DFT results

crystal & case & theory & remark & result \\
\hline
interstitial O atom in the vicinity of the a-HfO$_2$/a-Al$_2$O$_3$ interface & host a-Al$_2$O$_3$, depth from interface 2: 5.1 Å, bonded neighbors: 2 O at q = +2, 3 Al at q = -2 & HSE06 & one site in one model; a metastable level; the defect moves or rebonds away from this site; this method missed its lab check & (0/-1) charge transition level above the a-HfO$_2$ VBM 2.07 eV; E$_c$ − E(0/-1), amorphous HfO$_2$ 3.49 eV; (0/-1) charge transition level above the a-Al$_2$O$_3$ VBM 1.93 eV; E$_c$ − E(0/-1), amorphous Al$_2$O$_3$ 3.51 eV \\
oxygen vacancy near the a-HfO$_2$/a-SiO$_2$ interface (model 2) & in the amorphous HfO$_2$, 0.3 Å away from interface 1 & r2SCAN & one site in one model; a metastable level in HSE06; a lower structure may be missing; the same calculation in HSE06 missed its lab check & (+2/+1) charge transition level above the a-HfO$_2$ VBM 3.45 eV \\